{"formula": "BN", "sg": "F-43m", "case": "defect pair of a carbon substitutional on nitrogen and a boron-site vacancy, charge 0, spin 1, about C3v symmetry, nucleus: B with 4 N at 1.53 to 1.58 Å, 1.53 Å from the atom with the most spin, mean of 3 alike", "xc": "hybrid DFT (HSE06)", "remark": "the sign means little, as η is near 1", "¹¹B quadrupolar coupling constant CQ [MHz]": 0.29, "η": 0.90}